Simulation summary

PBEsol on r2SCAN geometries gives an Au substitutional in hexagonal Zr (zirconium) [P6₃/mmc, no. 194] (remark: not checked against measurements) a dissolution energy of Au, referenced to bulk Au of -0.85 eV.

optB88-vdW//rev-vdW-DF2 predicts that the reaction Ni(tmeda)Cl2* + SiCl3* → Ni(tmeda)Cl* + SiCl4* on Ni/Si-terminated NiSi(010) (axes b < a < c) (tmeda: tetramethylethylenediamine) (remark: this method puts whole depositions too far uphill) has a surface reaction energy ΔE, each adsorbate in its own cell of 0.50 eV.

r²SCAN predicts that B on Be's site next to interstitial H in wurtzite BeO [P63mc] (charge 0, Cs symmetry, local vibrational mode: the highest of 3, mainly a stretch of B-H) has a H→D isotope shift of the defect's harmonic vibrational frequency of -815.3 cm⁻¹, a harmonic H/D frequency ratio with the defect's H replaced by D of 1.372 and a ¹¹B→¹⁰B isotope shift of the harmonic frequency for the defect's B atom of 8.2 cm⁻¹.

DD-PBE0 on r2SCAN geometries gives an Mo atom dissolved interstitially in amorphous Na₂Si₂O₅ (mean over cells' lowest sites) (remark: not checked against measurements; a learned potential made the glass) a (3+/2+) defect level above the top of the valence band of 3.95 eV and a (2+/+) defect level above the top of the valence band of 5.68 eV.

PBE0-D3(BJ)/SMD//B3LYP-D4 with no outer waters predicts that the aqueous conversion of [Hf(H2P2O7)(OH)2(H2O)4] (capped trigonal prismatic, singlet, ligand bound by 1 phosphoryl O, protonated at phosphoryl O ×2) to [Hf(H2P2O7)(OH)2(H2O)3] (pentagonal bipyramidal, singlet, ligand bound by 2 phosphoryl O, protonated at phosphoryl O ×2) (balanced by liquid water; ligand, in any protonation state: pyrophosphate) (remark: not checked against measurements) has a ΔG°(25 °C) of -5.7 kJ/mol.

HSE06 predicts that a pair made of Ti incorporated on the Si sublattice and As incorporated on the Si sublattice in 4H-carborundum [P6₃mc, no. 186] (4H polytype, charge 0, spin 1/2, on the hexagonal site of Si and the quasi-cubic site of Si, about Cs symmetry, nucleus: Si with 4 C at 1.83 to 1.90 Å, 3.11 Å from the atom with the most spin, mean of 2 alike) (remark: rough, as it's sensitive to the k-mesh; the isotropic part lacks core polarization) has an isotropic hyperfine constant a(²⁹Si) of -21.4 MHz and a ²⁹Si anisotropic HFCC A_aniso (A∥ = A_iso + 2A_aniso) of -1.18 MHz.

LAK on r2SCAN geometries predicts that an O atom (bonded to 2 In and 2 Zn; 2.78 Å from the defect) at an O vacancy holding two H (charge 0; as two H on metals; the missing O was bonded to 4 In; nearest metals In at 2.2 Å, In at 2.3 Å, In at 2.4 Å, In at 2.8 Å and Zn at 3.0 Å) in amorphous indium gallium zinc oxide with an atomic ratio of In:Ga:Zn = 2:1:3 (remark: such values missed their lab check; a learned potential made the glass) has a ¹⁷O quadrupole coupling constant (C_Q) of -2.55 MHz.

rev-vdW-DF2 predicts that the reaction AlCpCl2* → AlCpCl* + Cl* on Al/Cu-terminated θ-CuAl2(101) (remark: this method missed its lab check) has an activation energy (Ea) relative to the adsorbed reactant state of 0.09 eV and an ETS − E(gas-phase reactant) of -1.58 eV.

r²SCAN gives cubic Al₃Sc (scandium trialuminide) [Pm-3m, no. 221] (L12 structure, in tension along [211], other stresses relaxed) a lateral strain in the [01-1] direction at 1% elongation of -0.1 %, a lateral strain in the [01-1] direction at 2.5% elongation of -0.4 %, a lateral strain in the [01-1] direction at 5% elongation of -0.6 %, a lateral strain in the [01-1] direction at 7.5% elongation of -0.9 %, a lateral strain in the [01-1] direction at 10% elongation of -1.2 % and a lateral strain in the [01-1] direction at 12.5% elongation of -1.4 %.

HISS gives a pair made of a vacancy on the Ga sublattice and P incorporated on the N sublattice in wurtzite gallium(III) nitride [P6₃mc, no. 186] (net spin 1 μB at charge 0 and 0 μB at charge -1) (remark: the same atoms are lower as another defect; it has rearranged away from the named sites) a total mass-weighted distortion ΔQ (0/-1) of 10.08 amu^½ Å and a largest atomic displacement between the 0 and -1 charge states of 1.20 Å.

rev-vdW-DF2 gives Ru(acac)2(CO)2 adsorbed on Ru(10-15) precovered with 5.9 NH per nm² (1.69 nm² cell, acac: acetylacetonate) (remark: this method missed its lab check on clean surfaces; an adsorbed state may be short-lived; the search may have missed a lower arrangement of the layer) a ΔE_ads relative to the clean surface (positive = weaker adsorption) of 1.38 eV.

ωB97X-D3(BJ) gives gaseous Cu(nacnac)(C2H4)⁻ (doublet, rearranged, anion of: (N,N'-dimethyl-2,4-pentanediiminato)(ethylene)copper) (remark: the ion is at best metastable) a charge on the Cu atom from Hirshfeld population analysis (HPA) of 0.25 e and a Cu Hirshfeld spin population of 0.02.

B3LYP-D4/C-PCM gives the first transition state in the aqueous cleavage of the In-O bond of In(OH)2(H2O)-OIn(OH)2(H2O) (a cluster model of In2O3) by HO2⁻ (keeping its O-O bond) (3 further explicit waters, etchant at 1 mol/L, a path on which the metal first binds the new group; at this point: In-O forms) an In–O distance to the leaving group of 2.175 Å, an imaginary frequency magnitude of 80 cm⁻¹, a d(In–O) of the forming bond of 3.105 Å and an angle θ between the incipient bond and the bond to the leaving group (LG) of 84 deg.

r²SCAN gives GaAlAs₂ (space group P-4m2) with 12.5% of the Ga atoms replaced by Mg (1.4×10²¹ cm⁻³) (ordered alloy, periodic array of neutral dopants, at the undoped r2SCAN lattice, no spin-orbit coupling) (remark: the same calculation in HSE06 missed its lab check) a theoretical host band gap change from the same number of free holes alone (jellium countercharge, no dopant atoms) of 0.026 eV, an increase in the absorption threshold energy on adding the same number of holes to the undoped host in jellium of 0.409 eV, a conductivity effective mass of the undoped host with an equal hole concentration in jellium of 0.514 m_e and an unscreened intraband plasma energy ħω_p of the undoped host cell charged with an equal number of holes in jellium of 1.92 eV.

r2SCAN molecular dynamics predicts that the recoil ejection of Cl from the surface of initially bare amorphous InGaZnO4, then modified (added HCl: 3.4 per nm²) (kick along the outward normal to the Cl atom, which has 1 Cl-In bond to the surface and lies 0.01 Å below the highest atom, 1.16 nm² cell at 0 K) (remark: not checked against measurements; the fragment may still share charge with the slab where its flight was stopped; a learned potential made the glass; from the kinematics of one elastic head-on hit from behind, so not a sputtering threshold) has a He ion energy required to give the threshold recoil in a head-on elastic collision of 12.9 eV, a Ne ion energy required to give the threshold recoil in a head-on elastic collision of 5.09 eV, an Ar ion energy required to give the threshold recoil in a head-on elastic collision of 4.72 eV, a Kr ion energy required to give the threshold recoil in a head-on elastic collision of 5.63 eV, a Xe ion energy required to give the threshold recoil in a head-on elastic collision of 7.03 eV and a critical electron-beam energy for recoil ejection of 71.1 keV.

LAK ΔSCF on r2SCAN geometries gives an O atom (neighbours Ga at 1.88 Å (which has 4 O), Zn at 1.95 Å (4 O), In at 2.24 Å (5 O); 3.81 Å from the defect) at an O vacancy holding one H (charge -1; as H on metal; the missing O was bonded to 4 In; nearest metals In at 1.9 Å, In at 2.1 Å, In at 2.4 Å, In at 2.9 Å and Ga at 3.5 Å) in amorphous indium gallium zinc oxide with an atomic ratio of In:Ga:Zn = 3:2:1 (remark: not checked against measurements; a learned potential made the glass; it may ionize in a larger cell; metals trap two of the electrons, and in HSE06 such forms are almost never as stable as charge +1; without the cell's charged background, about 0.2 eV higher per unit of positive charge) an O 1s XPS binding energy shift vs. the mean over O atoms in the defect-free film of -0.67 eV.

ωB97X-D3(BJ) gives gaseous LaH(NEtMe)2⁻ (doublet, anion of: bis(ethylmethylamido)hydridolanthanum) an energy of zero-point vibrations of 6.035 eV.

harmonic transition-state theory on r2SCAN+rVV10//rev-vdW-DF2 predicts that the elementary reaction WOF₄* → WOF₃* + F* on Si-terminated WSi₂(112) (tetragonal phase) at a preadsorbed Si coverage of 14.5 nm⁻² (1.24 nm² cell) (remark: the same calculation in rev-vdW-DF2 missed its lab check on clean surfaces' barriers; an adsorbed state may be short-lived; the search may have missed a lower arrangement of the layer; may be too fast, as any rise to the separated fragments isn't counted) has a log10 of the forward rate coefficient in s⁻¹ at 200 °C of 8.9, a log10 of the forward rate coefficient in s⁻¹ at 300 °C of 9.5 and a log10 of the forward rate coefficient in s⁻¹ at 400 °C of 10.0.

LDA predicts that polar orthorhombic (Pca21) ZrO2 with Y on 3.12% of the cation sites and V on 3.12% of the cation sites (stress-free, one quasi-random Zr30YVO64 cell, uniform polarization reversal with oxygen crossing the cation planes, through Pbcm) (remark: not checked against measurements) has a polarisation switching barrier of 120.4 meV per formula unit, an end-point energy difference of the switching path (final minus initial) at fixed dopant arrangement of -1.2 meV per formula unit and a Psp (half the switching charge along c) of 69.8 μC cm⁻².

DD-PBE0 on HSE06 geometries gives a pair made of P incorporated on the Si sublattice and P incorporated on the Si sublattice in zircon (ZrSiO₄) (charge +1, spin 1/2, about Cs symmetry, nucleus: P with 4 O at 1.52 to 1.55 Å, part of the defect, 3.7 Å from the atom with the most spin) (remark: this charge is never the stable one) a spin density integrated over the atom's Voronoi cell of 0.008 electrons.

rev-vdW-DF2//r2SCAN+rVV10 gives the reaction SnH2* → SnH* + H* (decomposition of an adsorbed fragment; the group's H moves to a surface Ge atom that is bonded to its site) bridging neighbouring atoms of two dimers in one row (Ge and Ge) on Si(001)-2×1 slab with Ge as its top layer and no other adsorbates (2.36 nm² cell) (remark: r2SCAN+rVV10 missed its lab check on barriers; the reference surface relaxed to a lower form) a reaction barrier of 0.47 eV and an Ea,rev of 0.83 eV.

HSE06 gives O vacancy decorated with 2 F atoms near the (001) interface of monoclinic HfO₂ on amorphous SiO₂ (0.6 Å into the amorphous SiO2 from interface 1) (remark: one site in one model; a metastable level; involves a charge at which the stack's own anions bond to each other; this method missed its lab check) a Fermi level above the monoclinic HfO₂ VBM at which charge states +2 and +1 have equal formation energy of 1.20 eV.

PBEsol gives a single Pd adatom on hydroxylated monoclinic HfO2(-111), with 2.3 terminal OH and 2.3 bridging OH per nm² (unreacted with the surface) (remark: the same calculation in r2SCAN+rVV10 missed its lab check) an energy released on adsorbing a free atom from vacuum (positive if exothermic) of 2.68 eV.

r2SCAN+rVV10 predicts that an isolated Si atom adsorbed on the basal plane of single-layer 1T-PtS₂ (remark: not checked against measurements) has an Ead, free-atom reference (negative for exothermic adsorption) of -2.170 eV.